Calculated properties

We ran r2SCAN-L on Ca$_{3}$PClI$_{2}$ in No. 123 and found that its heat of formation is -1.82 eV atom⁻¹.